DFT results

| formula | symmetry | system | method | remark | result |
|---|---|---|---|---|---|
| Co$_2$GeS$_4$ | I$\bar{4}$2m, #121 | - | r2SCAN+rVV10 | - | magnetic moment 0.00 μB per atom |
| SnGe$_5$ | Imm2, #44 | +1.5% isotropic strain within the (010) plane | LDA+SOC | - | density of states within about 0.2 eV of the Fermi level 0.055 states/eV per atom |
| TiGe | P2$_1$3, #198 | - | PBEsol | without LO-TO splitting | highest zone-center phonon 300 cm⁻¹ |
| Nb3Mn | Cmmm | - | PBEsol+DMFT | - | calculated band gap 0.00 eV |